DFT results

| Formula | System | Method | Remark | Result |
|---|---|---|---|---|
| ZnO:Ta (P6₃mc) with [Ta] = 5.9×10²⁰ cm⁻³ (1.39% of Zn sites) | ordered neutral dopants, r2SCAN lattice parameters of the pristine host, site symmetry 3m | r2SCAN | not checked against measurements; another form is close in energy, and other methods may prefer it | mean nearest-neighbor distance of Ta 1.930 Å; shortest nearest-neighbor distance of Ta 1.885 Å; longest nearest-neighbor distance of Ta 2.026 Å; displacement of Ta from the lattice site 0.06 Å; mean nearest-neighbor distance of the replaced atom in the undoped host 1.973 Å; mean linear lattice strain if the cell were freed 0.315 % |
| anatase TiO2 (I41/amd) with Ta on 1.56% of the Ti sites (4.6×10²⁰ cm⁻³) | periodic array of neutral dopants, at the undoped r2SCAN lattice, site symmetry -42m | r2SCAN | not checked against measurements | mean nearest-neighbor distance of Ta 1.971 Å; shortest nearest-neighbor distance of Ta 1.950 Å; longest nearest-neighbor distance of Ta 2.012 Å; displacement of Ta from the lattice site 0.00 Å; mean nearest-neighbor distance of the replaced atom in the undoped host 1.951 Å |